[rev-vdW-DF2] atomic H adsorbed on Ru(0001), with a full layer of H in fcc hollows, surface coverage 0.99 /nm²: shortest H_ads–Ru_surf bond distance = 1.61 Å